First-principles data

MoWV2Si8 (space group #10), substitutional Ga on the Si site (Ga_Si) (next to 1 Mo, 5 Si, 2 V and 2 W), substituted fraction x = 1/16 by DFT (r2SCAN) => lattice constant a 6.331 Å, b lattice parameter 3.171 Å, unit-cell edge length c 8.454 Å, mean dopant-site bond length (CN = 10) 2.631 Å, atomic volume change ΔΩ/Ω0 0.929 %
InAu3, (001) film, ~10 Å thick, outermost In replaced by Al by LDA+SOC => work function 5.2 eV
Nb2Sr2O7 (space group #36) by PBEsol0 => calculated band-gap energy 4.9 eV; vs experiment: band gap = 3.9 eV (layered perovskite)
LuH2O2Cl (space group #11), (010) face, 6.9 Å thick film by DFT (r2SCAN) => EA 2.3 eV
Ge6TeSe5 (space group #8), (010) face, 5.9 Å thick film by rev-vdW-DF2 (remark: doubtful: it includes the strain energy of another functional's geometry) => surface energy per unit area 0.5 J/m²
K2Li2ThS4 (space group C2/m), (010) surface, 8.2 Å film by hybrid DFT (HSE06) => nearest-neighbor distance averaged over all atoms 2.546 Å, vertical distance between the film's topmost and bottommost nuclei 6.636 Å, shortest nearest-neighbor distance 2.280 Å
VNbO5 (space group #62), substitutional Mg on the vanadium site (Mg_V), substituted fraction x = 1/4 by CAM-B3LYP (remark: doubtful: the moment doesn't fit the electron count, so bands are partly filled on this k-mesh) => calculated largest eigenvalue gap in the neighborhood of the Fermi level 2.014 eV, calculated ε(lowest unoccupied) − ε(highest occupied) 0.000 eV, total magnetization of the cell 2 μ_B, largest local spin magnetic moment μ_spin 0.923 μ_B
PNO (space group #145), substitutional As on the P site (As_P), substituted fraction x = 1/18 by hybrid DFT (HSE06) => calculated largest eigenvalue gap in the neighborhood of the Fermi level 6.059 eV, calculated ε(lowest unoccupied) − ε(highest occupied) 6.059 eV
Zr8C5N3 (space group #166), substitutional Cl on the N site (Cl_N), substituted fraction x = 1/6 by DFT (r2SCAN) => lattice constant a 6.654 Å, unit-cell edge length c 16.34 Å, mean dopant-site bond length (CN = 6) 2.530 Å, atomic volume change ΔΩ/Ω0 2.772 %
Zn3Hg2Se2Te3 (space group #160), (11-20) face, 4.3 Å thick film by BEEF-vdW (remark: doubtful: it includes the strain energy of another functional's geometry) => surface energy per unit area 0.2 J/m²
Co2Ge3O8 (space group C2/m), (100) surface, 4.8 Å film by DFT (r2SCAN) => valence band maximum below the vacuum level 4.9 eV
wurtzite ZnSe (space group P63mc), Ge substituting for Se, 1 in 18 by hybrid DFT (HSE06) => calculated largest eigenvalue gap in the neighborhood of the Fermi level 0.726 eV, calculated ε(lowest unoccupied) − ε(highest occupied) 0.726 eV, total magnetization of the cell 2 μ_B, largest local spin magnetic moment μ_spin 0.480 μ_B; vs experiment: undoped ZnSe (wurtzite, P63mc): band gap = 2.8 eV (300 K, direct)